First-principles data

compound & symmetry & case & functional & remark & result \\
\hline
H2O on an a-Si3N4 slab with 4.3 NH2 and 4.3 NH per nm² & - & not dissociated, surface concentration 0.86E14 cm-2 & ωB97M-V//r2SCAN+rVV10 & not checked against measurements; one small patch, and a learned potential made the glass; the surface is metastable, as it has a lower form & adsorption energy (negative if bound) -0.70 eV \\
indium gallium zinc oxide & R3m & substitutional tin impurity at the gallium site, ordered cell, defect charge +1, defect density 1e20 cm⁻³, scattering by free carriers not included & HSE06 (partly with r2SCAN force constants) + T-matrix and Boltzmann transport & the same calculation in r2SCAN missed its lab check on dopants that give free carriers; the real, disordered material conducts heat much less well & average phonon-defect relaxation rate 1/τ at 0.5 THz, mass mismatch only 0.0027 ns⁻¹; average phonon-defect relaxation rate 1/τ at 1 THz, mass mismatch only 0.044 ns⁻¹; average phonon-defect relaxation rate 1/τ at 1.5 THz, mass mismatch only 0.25 ns⁻¹; average phonon-defect relaxation rate 1/τ at 2 THz, mass mismatch only 0.85 ns⁻¹; average phonon-defect relaxation rate 1/τ at 3 THz, mass mismatch only 1.6 ns⁻¹; average phonon-defect relaxation rate 1/τ at 4 THz, mass mismatch only 21 ns⁻¹ \\
Ru2Si & Pnma & single-crystalline, specularity parameter p = 0, average over crystal orientations & r2SCAN with spin–orbit coupling + a Boltzmann size-effect model & not checked against measurements; its bulk resistivity comes from a calculation that missed its lab check & square-wire resistivity at 295 K and 5 nm linewidth 77.7 μΩ cm; square-wire resistivity at 295 K and 10 nm linewidth 62.4 μΩ cm; square-wire resistivity at 295 K and 20 nm linewidth 55.0 μΩ cm; square-wire resistivity at 295 K and 50 nm linewidth 50.8 μΩ cm \\
α-quartz silicon dioxide & P3_221 & carbon-phosphorus pair (C(Si)–P(Si)), charge +1, C1 symmetry, local vibrational mode: the highest of 4 & RPBE at r2SCAN's lattice & its lab check passed, but had no case like this & harmonic wavenumber ν̃ 1476 cm^-1 \\
a-In–Ga–Zn–O with cation ratio In:Ga:Zn = 5:1:6 & - & Ga atom (neighbours O at 1.80, 1.82 and 1.86 Å; nearest metal Zn at 3.03 Å; 1.72 Å from the defect) with the most spin in its sphere at an O vacancy (charge +1; the missing O was bonded to 1 In, 1 Ga and 2 Zn; nearest metals Ga at 1.7 Å, Zn at 1.8 Å, Zn at 2.0 Å, In at 2.6 Å and Zn at 3.3 Å) & DFT (r2SCAN) & not checked against measurements; a learned potential made the glass; this method's Ga and In couplings were 30 to 70% too small in two measured radicals; the isotropic part lacks core polarization; this form is never the stable one in HSE06 & isotropic average Tr(A)/3 of the ⁶⁹Ga hyperfine tensor 574 MHz; smallest-magnitude principal value of the ⁶⁹Ga hyperfine tensor 527 MHz; intermediate-magnitude ⁶⁹Ga A-tensor principal component 529 MHz; largest-magnitude ⁶⁹Ga A-tensor principal component 667 MHz \\
HfMo2 & Fd-3m & - & RPBE & not checked against measurements & electron-phonon coupling constant λ 0.271; transport e-ph coupling strength λtr 0.277; logarithmically averaged phonon energy ħω_log 17.8 meV \\
free pair of neutral magnesium and cadmium atoms & - & lowest-lying state found, measured from the free-atom dissociation limit & scalar-relativistic PBE0 & not checked against measurements & two-body interaction energy at 1.1 Å separation 66.45 eV; two-body interaction energy at 1.2 Å separation 43.66 eV; two-body interaction energy at 1.3 Å separation 29.48 eV; two-body interaction energy at 1.4 Å separation 20.47 eV; two-body interaction energy at 1.5 Å separation 14.58 eV; two-body interaction energy at 1.6 Å separation 10.62 eV \\
3R-stacked bilayer MoSe2 (AbA BcB) & - & under 4 GPa of vertical compressive stress, atomic planes lettered upward, capitals mark anions & rev-vdW-DF2 & not checked against measurements; sensitive to the choice of valence shells & interlayer spacing d (between the facing atomic planes) 2.817 Å \\
gas-phase reaction Co(tmeda)Cl2 → CoCl2 + tmeda & - & tmeda: tetramethylethylenediamine & a collision-limit estimate on CCSD(T)//PBE0-D3(BJ) with Lindemann falloff & not checked against measurements & upper bound on the rate constant as log10(k/s⁻¹), 300 °C, 100 Pa N2 -3.5 \\
Si2N2O & Cmc21 & N on O's site next to a vacancy of O, charge 0, spin 1/2, about Cs symmetry, nucleus: O with 2 Si at 1.63 Å, 5.17 Å from the atom with the most spin, mean of 2 alike & r2SCAN on HSE06 geometries & in a test radical the isotropic part was over 25% off the all-electron value & isotropic ¹⁷O HFCC -3.16 MHz; b(¹⁷O) in A∥ = a + 2b -0.53 MHz \\
the reaction CH3N(CH3)CH2CH2NCH3* → CH3N(CH3)CH2CHNCH3* + H* on Ni/Si-terminated NiSi(111) & - & - & optB88-vdW//rev-vdW-DF2 & not checked against measurements & reaction energy with each species adsorbed separately -0.41 eV \\
(Si2Ga)≡N• dangling bond near the Si3N4/polar GaN interfaces & - & 1.5 Å into the amorphous Si3N4 from interface 1, the Ga face, (0001), of GaN against Si3N4, total charge 0, reaction: N-H + H′2 → N-H′ + HH′ & r2SCAN + harmonic transition-state theory & one path at one site in one model; only H's modes are counted; no tunnelling; not checked against measurements & hydrogen/deuterium rate ratio of the forward reaction at 125 °C 3.2; hydrogen/deuterium rate ratio of the forward reaction at 400 °C 2.4; hydrogen-to-deuterium isotope effect on the backward reaction rate at 125 °C 3.2; hydrogen-to-deuterium isotope effect on the backward reaction rate at 400 °C 2.4 \\
gaseous HfO2 & - & name: hafnium dioxide & B2GP-PLYP-D3(BJ)//ωB97X-D3(BJ) & not checked against measurements & ionisation energy (vertical) 9.40 eV; vertical electron affinity 1.97 eV; adiabatic electron affinity (EA_a) 2.05 eV; vertical electron detachment energy of the anion 2.12 eV \\
amorphous In-Ga oxide (In:Ga = 2:1) & - & O atom (bonded to 3 In and 1 Ga at 2.09 to 2.32 Å), defect-free, quenched sample 2 & DFT (r2SCAN) & such values missed their lab check; a learned potential made the glass & ¹⁷O QCC (C_Q) 1.37 MHz; EFG tensor asymmetry 0.62 \\
CH3C(CH2)NC(CH3)NC(CH3)CH3 on δ-Ni2Si(100), Ni-terminated, in the b < a < c axis setting & - & - & detailed balance with unit sticking on optB88-vdW//rev-vdW-DF2 & the same calculation in rev-vdW-DF2 missed its lab check on binding energies & lg(k_des/s⁻¹) at T = 200 °C -8.6; lg(k_des/s⁻¹) at T = 300 °C -3.4; lg(k_des/s⁻¹) at T = 400 °C 0.2 \\
the reaction Ru(dmbd)(CO)3* → Ru(dmbd)(CO)2* + CO* on Ru(0001) precovered with 10.1 H per nm² & - & 1.59 nm² cell, dmbd: 2,3-dimethylbutadiene & optB88-vdW//rev-vdW-DF2 & the same calculation in rev-vdW-DF2 missed its lab check on clean surfaces' barriers; the search may have missed a lower arrangement of the layer & reaction barrier measured from the adsorbed reactant 0.17 eV; ETS relative to the gas-phase reactant -2.87 eV; TS energy shift, covered minus clean surface, gas-referenced 0.49 eV \\